Formula & Symmetry & System & Method & Result \\
\hline
Al3CuTi2 & #166 & +1.5% isotropic strain within the (11-20) plane & LDA & density of states within about 0.2 eV of the Fermi energy 1.024 states/eV per atom; maximum atom-resolved spin moment 0.000 Bohr magnetons \\
Ta2MoC2Si & I4mm & - & rev-vdW-DF2 & density of states within about 0.2 eV of the Fermi energy 0.485 states/eV per atom \\
RhCo7 & Fm-3m & - & rSCAN & density of states within about 0.2 eV of the Fermi energy 0.769 states/eV per atom; spin polarization near the Fermi level -63.65 %; maximum atom-resolved spin moment 1.959 Bohr magnetons \\
Sn3Pb5 & #160 & - & r2SCAN & density of states within about 0.2 eV of the Fermi energy 0.183 states/eV per atom \\